Computed values

Sr5IrAg (space group C2/c) by r2SCAN -> DOS at the Fermi level (SOC included) 0.57 per eV per atom
Ba6PTe2I3 (space group C2/m) by r2SCAN+rVV10 -> DOS at the Fermi level (SOC included) 0.39 per eV per atom
monoclinic Rb2Pd2NpSe4 (space group C2/m) by r2SCAN+rVV10 -> DOS at the Fermi level (SOC included) 0.41 per eV per atom
FePdAu2 (space group P4/mmm) by r2SCAN -> DOS at the Fermi level (SOC included) 0.47 per eV per atom
MgZrCuAu (space group F-43m) by r2SCAN -> DOS at the Fermi level (SOC included) 0.43 per eV per atom
W3Rh3Pt2 (space group Pmmm) by r2SCAN -> DOS at the Fermi level (SOC included) 0.60 per eV per atom, E_coh (SOC) 6.30 eV atom⁻¹
cubic Ti3SnH (space group Pm-3m) by r2SCAN -> DOS at the Fermi level (SOC included) 0.92 per eV per atom
cubic Fe2HfAl (space group Fm-3m) by r2SCAN -> DOS at the Fermi level (SOC included) 0.91 per eV per atom, E_coh (SOC) 4.88 eV atom⁻¹
tetragonal Ba2Pd4InSb3 (space group P-4m2) by r2SCAN -> DOS at the Fermi level (SOC included) 0.57 per eV per atom
tetragonal Ba4Pt2Au (space group I-42d) by r2SCAN -> DOS at the Fermi level (SOC included) 0.50 per eV per atom
tetragonal Ba4GeSb4 (space group P42/nmc) by r2SCAN+rVV10 -> DOS at the Fermi level (SOC included) 0.05 per eV per atom
triclinic La8IrAu2C (space group P-1) by r2SCAN -> DOS at the Fermi level (SOC included) 0.89 per eV per atom